First-principles data

At the r2SCAN+rVV10 level, ClLuS in Pmmn (orbitals: Cl Lu S) shows an exfoliation energy of 14.5 meV/Å², a share of Cl s at the top of a free layer's filled states of 0.0 %, a share of Cl p at the top of a free layer's filled states of 10 %, a share of Lu s at the top of a free layer's filled states of 0.0 %, a share of Lu d at the top of a free layer's filled states of 6 % and a share of Lu f at the top of a free layer's filled states of 3 %.